1. Ag15ZnIn4 in P4/mmm: DFT (r2SCAN) CIELAB lightness L* 93, CIELAB a* -3, CIELAB b* 9, chroma in the CIE L*a*b* colour space 10
2. BaPdSi2 in Pmmn, #59: DFT (r2SCAN) mean atoms-in-molecules (AIM) basin volume for Ba 28.3 Å³, mean atoms-in-molecules (AIM) basin volume for Pd 22.6 Å³, mean atoms-in-molecules (AIM) basin volume for Si 20.2 Å³
3. EuAu5Ga in I-4m2: DFT (r2SCAN) net spin moment 0.99 μB per atom
4. C30H30CoF6N6O2 in P-1, #2: r2SCAN+rVV10 electron effective mass mn* (density of states) 8.0 m_0, conduction-band effective DOS at room temperature 5.7e+20 cm⁻³, gap to the next-higher conduction band in the same spin channel 0.54 eV, energy of the opposite-spin conduction band minimum above the CBM 0.53 eV, valence band DOS mass 13 m_0, effective density of states for holes at room temperature 1.1e+21 cm⁻³
5. Nb3AsSe3 in P63/m: DFT (r2SCAN) density of states at the Fermi level 0.53 per eV per atom
6. CsK2LaV2O8 in P21/m: hybrid DFT (HSE06) theoretical band-gap energy 5.33 eV
7. La6CoNiIn2 in P-1, #2: DFT (r2SCAN) mean atoms-in-molecules (AIM) basin volume for La 27.5 Å³, mean atoms-in-molecules (AIM) basin volume for Co 20.6 Å³, mean atoms-in-molecules (AIM) basin volume for Ni 21.9 Å³, mean atoms-in-molecules (AIM) basin volume for In 50.3 Å³
8. Na3Li3CoF8 in C2/m, #12: r2SCAN+U principal EFG component Vzz at the Co site 10.6 ×10²¹ V/m², ηQ(Co) 0.16, abs(CQ) for Co 107 MHz, highest ν_NQR(Co) 23.0 MHz
9. V2Mn3Al3 in Immm, #71: DFT (r2SCAN) net spin moment 0.00 μB per atom
10. V3OF5 in C2/m, #12: r2SCAN+U shifted to the HSE06 gap refractive index at 589 nm in a direction 19° from the a axis 1.05, refractive index n for 589 nm light polarised at 40° to the c axis 1.33, index of refraction along b at a wavelength of 589 nm 1.63
11. Mg2IrSi in P63/mmc, #194: DFT (r2SCAN) C11 275 GPa, C12 122 GPa, C13 46.0 GPa, C33 151 GPa, C44 76.7 GPa
12. Sc2Ni2Zn in C2/c: DFT (r2SCAN) (remark: metallic, and in good metals electrons carry most of the heat) Pugh's ratio B/G 3.35, speed of sound (longitudinal) 5.19 km s⁻¹, transverse wave speed cT 2.40 km s⁻¹, mean sound speed 2.70 km s⁻¹, Debye temperature θD 321 K, κ_min 0.89 W/mK